DFT results

Crystal  Symmetry  System  Functional  Result
trigonal Bi<sub>8</sub>PSe<sub>3</sub>  P3m1, No. 156  -  DFT-LDA  near-Fermi-level density of states (DOS, window half-width ≈ 0.4 eV) 0.550 states/eV per atom
orthorhombic NiPdSn<sub>2</sub>  Pmc2<sub>1</sub>, No. 26  +3% uniaxial strain along [010]  GGA-PBEsol  a 3.813 Å; b lattice parameter 6.406 Å; lattice parameter c 5.857 Å; ρ<sub>calc</sub> 9.344 g/cc; average distance from each atom to its closest neighbor 2.574 Å; shortest Sn–X distance (X in the first shell) 2.541 Å
chalcopyrite BCuS<sub>2</sub>  -  +2.4% biaxial strain in the (001) plane  GLLB-SC  conduction-band effective mass 0.42 m_0
monoclinic ordered Sc<sub>0.5</sub>In<sub>0.5</sub>N  C2/m, No. 12  -0.8% biaxial strain in the (001) plane  GGA-PBE  energy relative to the unstrained structure 1.791 meV per atom; average in-plane stress (σ<sub>xx</sub> + σ<sub>yy</sub>)/2 (tensile > 0) -2.789 GPa
Cu  -  +0.8% uniaxial strain along [111]  CHGNet 0.3.0 (machine-learned potential)  energy relative to the unstrained structure 0.360 meV per atom; uniaxial stress (tension positive) 1.204 GPa
YHF2  P4/mmm  -  GGA-PBE  volume per atom 20 A^3/atom
trigonal Bi<sub>2</sub>Ge<sub>2</sub>Te<sub>5</sub>  -  -0.5% biaxial strain in the (0001) plane  r2SCAN+rVV10  energy relative to the unstrained structure 0.444 meV per atom; average in-plane stress (σ<sub>xx</sub> + σ<sub>yy</sub>)/2 (tensile > 0) -0.402 GPa
trigonal BGaInN<sub>3</sub>  P3m1, No. 156  -  GGA-PBE  calculated band gap E<sub>g</sub> 0.8 eV